DFT results

+2% strained surface of H3C–Si–CH2–Si–CH3 dimers by VASP (PBE, half hole) -> ΔEB(Si 2p) of the left atom 0.46 eV, Si 2p XPS shift of the right-hand atom 0.46 eV
NC–Si–CH2–Si–CCH dimers by Quantum ESPRESSO (PBE, equivalent core) -> ΔEB(Si 2p) of the left atom 0.82 eV, Si 2p XPS shift of the right-hand atom 0.56 eV
H3C–Si–O–Si(NH)–F dimer under +0.5% strain by Quantum ESPRESSO (PBE, equivalent core) -> ΔEB(Si 2p) of the left atom 1.29 eV, Si 2p XPS shift of the right-hand atom 2.20 eV
H3CO–Si(O)(O)–Si–Br dimers at −1% strain by VASP (PBE, initial state) -> ΔEB(Si 2p) of the left atom 1.39 eV, Si 2p XPS shift of the right-hand atom 0.54 eV
H3C–Si(O)–Si–OCH3 surface dimer under +1% strain by Quantum ESPRESSO (PBE, equivalent core) -> ΔEB(Si 2p) of the left atom 0.56 eV, Si 2p XPS shift of the right-hand atom 0.65 eV
H–Si–Si–NH2 surface dimer under −0.5% strain by VASP (PBE, half hole) -> ΔEB(Si 2p) of the left atom 0.29 eV, Si 2p XPS shift of the right-hand atom 0.68 eV
H–Si(O)(O)–CH2–Si–H dimers at +0.5% strain by VASP (PBE, half hole) -> ΔEB(Si 2p) of the left atom 2.88 eV, Si 2p XPS shift of the right-hand atom 0.77 eV
H3CO–Si–Si–SH surface dimer under +1% strain by Quantum ESPRESSO (PBE, equivalent core) -> ΔEB(Si 2p) of the left atom 0.79 eV